Calculated properties

CsNbB₂O₆ (Pmn2₁, orthorhombic) by r²SCAN → maximum longitudinal piezoelectric coefficient d_33 5.8 pC/N, largest e_33 over all crystal orientations 0.50 C/m2, largest thin-film transverse piezoelectric coefficient e31,f 0.83 C/m2, maximum longitudinal piezoelectric voltage coefficient 70.1 mV m/N, maximum energy harvesting figure of merit e31,f²/ε 7.4 GPa, minimum principal converse piezoelectric coefficient d with the field along the polar axis -1.4 pC/N
Li₄(BH₄)Cl₃ (P31c, trigonal) by r²SCAN → maximum longitudinal piezoelectric coefficient d_33 16.7 pC/N, largest e_33 over all crystal orientations 0.41 C/m2, largest thin-film transverse piezoelectric coefficient e31,f 0.29 C/m2, maximum longitudinal piezoelectric voltage coefficient 298.0 mV m/N, maximum energy harvesting figure of merit e31,f²/ε 1.6 GPa, minimum principal converse piezoelectric coefficient d with the field along the polar axis -6.8 pC/N